When In2PtAg (P4/mmm, no. 123) is calculated with PBEsol (remark: doubtful), the average Fermi velocity is 10.55 10⁵ m/s. When Ag3Sn (Pmm2) is calculated with HSE06 (remark: doubtful), the average Fermi velocity is 10.38 10⁵ m/s. We ran PBEsol on InZn (Pmmn, no. 59) (remark: doubtful) and found that its average Fermi velocity is 12.56 10⁵ m/s. We ran PBEsol on HfRu2Ti (P4/mmm) (remark: doubtful) and found that its average Fermi velocity is 6.906 10⁵ m/s. When BaSrPdZn (R3m, no. 160) is calculated with mBEEF (remark: doubtful), the average Fermi velocity is 3.437 10⁵ m/s. When ZrSn (Cmcm, no. 63) is calculated with PBEsol (remark: doubtful), the average Fermi velocity is 3.492 10⁵ m/s. We ran r2SCAN on BaAgC2 (P4/mmm, no. 123) (remark: doubtful) and found that its average Fermi velocity is 2.314 10⁵ m/s. When Y2InS (R-3m, no. 166) (lattice parameters set to Sc2InS values) is calculated with SOGGA (remark: doubtful), the average Fermi velocity is 4.208 10⁵ m/s. When Ni2AgZn (Fm-3m, no. 225) (under 16 GPa pressure) is calculated with WC (remark: doubtful), the average Fermi velocity is 5.860 10⁵ m/s. When La2IrRh (Fm-3m, no. 225) is calculated with HSEsol+SOC (remark: doubtful), the average Fermi velocity is 4.490 10⁵ m/s. When LaHf2Ni (P4/mmm, no. 123) is calculated with HSE06 (remark: doubtful), the average Fermi velocity is 3.419 10⁵ m/s. We ran r2SCAN+SOC on LaPt2Sn (R-3m) (remark: doubtful) and found that its average Fermi velocity is 6.498 10⁵ m/s. We ran r2SCAN+SOC on ZrZn (Pm-3m, no. 221) (remark: doubtful) and found that its average Fermi velocity is 2.779 10⁵ m/s. When Tl2Se (P-3m1, no. 164) (lattice parameters set to In2Se values) is calculated with vdW-DF-cx (remark: doubtful), the average Fermi velocity is 8.065 10⁵ m/s. When Y2NiIn (P4/mmm, no. 123) is calculated with rMS-RPBEl (remark: doubtful), the average Fermi velocity is 4.374 10⁵ m/s. When LuIn2Al (P4/mmm, no. 123) is calculated with PBEsol (remark: doubtful), the average Fermi velocity is 6.689 10⁵ m/s.